| Formula | Symmetry | Method | Formation energy [eV/atom] |
|---|---|---|---|
| V2NiCu | Pm | r²SCAN | -0.1 |
| YAu4P2F | P21/m | r2SCAN+rVV10 | -0.8 |
| RbNaCrSe2 | P21/m | r2SCAN+rVV10 | -1.0 |
| Sc3N | P-3m1 | r²SCAN | -1.1 |
| CaBe5P4 | P21/c | r²SCAN | -0.6 |
| La3Re3O11 | Pn-3 | r²SCAN | -2.6 |
| InTiO3 | P21/c | r2SCAN+U | -2.6 |
| KSnN | P63mc | r²SCAN | -0.1 |